{"compound": "orthorhombic Al8IrNi2PtRu4", "space_group": "Fmm2, No. 42", "method": "LAK", "average DOS within approximately ±0.4 eV of the Fermi level [states/eV per atom]": 0.237}